crystal, space group, case, theory, remark, result
InGaZnO4 quenched into the amorphous state at 270 K ps⁻¹, -, "O atom (bonded to 3 In; 2.69 Å from the defect) at an O vacancy holding two H (charge 0; as two H on metals; the missing O was bonded to 2 In and 1 Ga; nearest metals Ga at 1.8 Å, In at 2.3 Å, Zn at 2.8 Å, In at 2.9 Å and Zn at 3.5 Å)", r2SCAN, such values missed their lab check; a learned potential made the glass; includes a lasting rearrangement of the glass, ¹⁷O NMR quadrupolar coupling parameter C_Q 5.65 MHz; quadrupole asymmetry parameter η 0.35
gas-phase dissociation Mo(PMe3) → Mo + PMe3, -, -, CCSD(T)//ωB97X-D3(BJ), not checked against measurements; a ground state's spin is unsure, energy required to break the bond at T = 0 K 0.43 eV
excess Bi atom in non-crystalline Si3N4, -, "q = +2, midgap Fermi level, mean over the most stable site in each supercell", HSE06 on r²SCAN geometries, not checked against measurements; a learned potential made the glass; the guest binds to a flaw of the glass in some cells, solution energy (atomic Bi reference) 1.74 eV
a-Al2O3 (7.2 OH/nm²), -, "reaction O-H* + Ru(EtCp)2 → O-Ru(EtCp)* + EtCpH (Ru(EtCp)2 = bis(ethylcyclopentadienyl)ruthenium) at a full inhibitor layer of aniline (bound by aniline + OH* → C6H6N* + H2O; 4.5 per nm²), less one molecule per cell,, A = 1.11 nm², P = 10 Pa", transition-state theory on ωB97M-V//r²SCAN+rVV10, "not checked against measurements; a surface atom is drawn up, over an unknown barrier; crowded by its periodic images; from a constrained structure, not a true saddle; one patch of a glass that a learned potential made; the final products' energy is unknown; the slab has a lower form; with estimated vibrations", "log10 of the net rate per site in s⁻¹ at 150 °C, ignoring competing reactions -51.6; log10 of the net rate per site in s⁻¹ at 250 °C, ignoring competing reactions -42.2; log10 of the net rate per site in s⁻¹ at 350 °C, ignoring competing reactions -35.8"
amorphous SiO2, -, "one triplet O2 molecule, at one cell's bottleneck, in a ring of 7 Si and 7 O atoms, centred 2.25 Å from the nearest atom of the undisturbed glass, closest contact O to O 2.52 Å", r²SCAN on r²SCAN+rVV10 geometries, not checked against measurements; a learned potential made the glass; the search can miss sites where the gas takes an electron or reacts, "gas permeation barrier, taken as the maximum insertion energy along the easiest path through the glass with respect to the free gas 0.70 eV; energy barrier for diffusion along the easiest path through the glass (highest point minus lowest-energy site) 0.77 eV"
"scandium-doped HfO2, monoclinic P21/c polymorph, 12.5% cation-site substitution, 3.12% of O sites vacant as compensation", -, "polar-phase (001) in-plane lattice, ε∥ = -2%, this phase in its lowest-energy epitaxial orientation, single quasirandom Hf28Sc4O62 supercell", r²SCAN+rVV10, not checked against measurements, shortest axis of the pseudocubic unit cell 4.929 Å; length of the middle pseudocubic axis 5.100 Å; longest pseudocubic lattice constant 5.345 Å
amorphous In-Ga-Zn-O (In:Ga:Zn = 2:2:1), -, "O atom (bonded to 3 Ga; 2.76 Å from the defect) at interstitial H (charge -1; as a hydroxyl; nearest metals Zn at 2.3 Å, Zn at 2.4 Å, Ga at 2.7 Å, Zn at 2.7 Å and Ga at 2.7 Å)", r2SCAN, "not checked against measurements; a learned potential made the glass; the structure isn't a minimum in HSE06; metals trap two of the electrons, and in HSE06 such forms are almost never as stable as charge +1; without the cell's charged background, about 0.2 eV higher per unit of positive charge; with the core hole its sign may differ", "initial-state O 1s core-level shift (CLS) from the mean O binding energy in the defect-free film 0.33 eV; O 1s binding energy shift in the initial-state approximation, relative to the same atom without the defect -0.56 eV"
otherwise H-covered Ge(110), -, "band of the antisymmetric Si-H stretch of SiH3 bonded to Ge (one mode per cell) at the reacting site before the step SiH3* → SiH* + H2(g) (at two bonded surface atoms (Ge-SiH3 and Ge-H)), 1.4 nm² cell", r²SCAN+rVV10, -, mean internuclear distance r of the bonds taking part in the stretch 1.486 Å; Cartesian spring constant between the bonded atoms along the internuclear axis 16.6 eV/Å²
SiCl2(CH3)2* → SiCl2CH3* + CH3* on Ir(111), -, -, optB88-vdW//rev-vdW-DF2, "the same calculation in rev-vdW-DF2 missed its lab check; a lower path, on which other bonds change too, may exist; further bonds break past the saddle", transition-state energy relative to the adsorbed reactant 1.23 eV; transition-state energy relative to the gas-phase reactant 0.57 eV
wurtzite AlN, P6_3mc, "germanium dopant on a nitrogen site, charge 0, spin 1/2, about C1 symmetry, nucleus: N with 4 Al at 1.87 to 1.89 Å, 3.13 Å from the atom with the most spin, mean of 2 alike", DD-PBE0 on HSE06 geometries, -, isotropic hyperfine parameter A_iso of ¹⁴N 5.34 MHz; dipolar hyperfine coupling T of ¹⁴N (A∥ = A_iso + 2T) 1.51 MHz; ¹⁴N quadrupole coupling constant e²qQ/h -0.57 MHz; Voronoi spin population of the atom 0.029 electrons
reactant complex of the gas-phase silylation Cu(Me-amd) + SiH4 → Cu(SiH3) + HMe-amd, -, "singlet; HMe-amd: N,N'-dimethylacetamidine, Me-amd: N,N'-dimethylacetamidinate", ωB97X-D3(BJ), -, "entropy with respect to the infinitely separated reactants (298 K, 1 bar) -134.6 J/(mol K); length of the extra copper-hydrogen bond connecting the two reaction partners 1.55 Å; Cu-H Mayer bond order (extra bond between the reactants) 0.43; net Hirshfeld charge on the first reactant moiety 0.04 e"
"zb-GaN:Mg,Ti with Mg on 25% and Ti on 25% of cation sites", -, "cell and ions relaxed to zero stress, single Ga24Mg12Ti12N48 SQS cell", r²SCAN+rVV10, -, cell volume normalised by the number of cation sites 23.77 Å³
Pca2_1 Hf0.5Zr0.5O2 (001) slab in vacuum (3 cation layers), -, "polar axis c, Hf and Zr in alternate planes, 1×2 cell, with 1 × (O²⁻ added on the positive face and O²⁻ taken off on the negative face) per 53 Å² cell, faces named by its polarization as cut", r²SCAN+rVV10, not checked against measurements, E_rel of the parent crystal (reference: bulk monoclinic P21/c) 39.3 meV per cation
fluorinated (-111)-oriented surface of monoclinic-phase HfO2 with fluorine at 18.3 atoms per square nanometre, -, "one impact of a neutral 50 eV Ar atom, incident along the normal, on a line that passes 1.14 Å from F 1.0 Å above the top and 1.30 Å from Hf 0.5 Å below the top, slab at 0 K, at the moment of the greatest force on the projectile", RPBE on r²SCAN geometries, "not checked against measurements; one trajectory, not a mean", "potential energy U, with U = 0 for the slab at rest and the projectile infinitely far away 23.06 eV"
Gd-doped wurtzite GaN with Gd on 33.3% of cation sites, -, "film orientation (0001), +1% biaxial strain, single quasi-random Ga32Gd16N48 supercell, mono-domain", r²SCAN+rVV10, not checked against measurements, "33 component of the piezoelectric stress tensor e 1.78 C/m2; 31 component of the piezoelectric stress tensor e -0.63 C/m2; 15 component of the piezoelectric stress tensor e -0.31 C/m2; e31,f -1.54 C/m2"
gas-phase oxygen atom transfer (OAT) reaction of MoOCl3 with CO forming MoCl3 and CO2, -, -, transition-state theory with Eckart tunneling on ωB97M-V//ωB97X-D3(BJ), "this method missed its lab check on rates; needs a change of spin, so may be far slower", base-10 logarithm of the bimolecular rate constant (cm³ molecule⁻¹ s⁻¹) on the doublet potential energy surface at 100 °C in the high-pressure limit -35.3; base-10 logarithm of the bimolecular rate constant (cm³ molecule⁻¹ s⁻¹) on the doublet potential energy surface at 200 °C in the high-pressure limit -30.9; base-10 logarithm of the bimolecular rate constant (cm³ molecule⁻¹ s⁻¹) on the doublet potential energy surface at 300 °C in the high-pressure limit -28.0; base-10 logarithm of the bimolecular rate constant (cm³ molecule⁻¹ s⁻¹) on the doublet potential energy surface at 400 °C in the high-pressure limit -25.9
Pca2_1 ZrO2 (101) slab in vacuum (8 cation layers), -, "polar axis along c, under -3% biaxial strain, clean surfaces labeled by the as-cut polarization", r²SCAN+rVV10, not checked against measurements, ΔE_bulk of the parent crystal at the same strain vs. the strain-free m-phase (P21/c) 111.8 meV per cation
clean anatase TiO2(101), -, "F atom (in F5Mo; bonded to Mo; F-Mo 1.81 Å; one of 2 alike) of reacted MoF6 (split into F5Mo (on O and Ti) and F (on Ti)), coverage 0.86 × 10¹⁴ cm⁻²", r²SCAN on r²SCAN+rVV10 geometries, other products may be lower, ground-state QTAIM charge of F -0.52 e
r-TiO2 (rutile phase), -, "(111) thin film, in-plane strain 50% of that for lattice matching to MoO2, film space group C2/c", r²SCAN+rVV10, not checked against measurements, "strain energy relative to the unstrained cell 24.4 meV per formula unit; avg. in-plane stress (tensile +, compressive −) 4.8 GPa; in-plane strain ε∥ applied via the basal lattice parameter (> 0 for tension) 2.88 %; in-plane strain imposed via lattice parameter c (positive = tensile) -2.88 %"
conversion of Ti(CH3CH(CH2)CH3)Cl3* to TiCl3* plus CH3CH(CH2)CH3* on the Al3Ti(110) slab terminated by aluminum, -, -, optB88-vdW//rev-vdW-DF2, this method puts whole depositions too far uphill, ΔEr (each adsorbed species calculated separately) 0.26 eV
Si(001)-(2×1)-Cl surface, -, "reaction P(SiH3)3(g) + Cl* → P(SiH3)2* + SiH3Cl(g) (exchange with a surface group; the two bonds swap partners) at a surface Ge atom next to Ge, surface cell area 2.36 nm²", ωB97M-V//r²SCAN+rVV10, not checked against measurements; includes a rearrangement after desorption, "maximum uphill energy along the full pathway through desorption, from any state to any later one 0.84 eV"
"Hf0.5Zr0.5O2 (polar orthorhombic, Pca2_1) co-doped with Al on 6.25% and Ce on 3.12% of cation sites, with charge-compensating vacancies on 1.56% of the O sublattice", -, "cell and ions relaxed to zero stress, single Zr15Hf14Al2CeO63 SQS cell", LDA, not checked against measurements, BH 213 GPa; arithmetic mean of the Voigt and Reuss shear moduli 95 GPa
"F2 adsorbed on fluorinated wurtzite ZnO(10-10), with 11.9 F per nm²", -, "coverage 0.75 per nm², reacted: split into 2 × F (on Zn), 1 F-F bond opened", rev-vdW-DF2//r²SCAN+rVV10, "not checked against measurements; the surface is metastable, as it has a lower form; other products may be lower", reactive adsorption energy from the gas (negative if exothermic) -3.02 eV
perovskite SrTiO3 with 1 Zn for Ti and 1 O vacancy in 4 formula units, -, "lowest arrangement found, stress-free, space group Cm, pseudocubic axes a ≤ b ≤ c", PBEsol on r²SCAN+rVV10 geometries, not checked against measurements; its symmetry isn't settled, average strontium Born charge along a 2.44 e; average Sr Born charge Z* parallel to b 2.48 e; average c-axis Born charge of strontium 2.62 e; average titanium Born charge along a 6.31 e; average Ti Born charge Z* parallel to b 6.11 e; average c-axis Born charge of titanium 5.65 e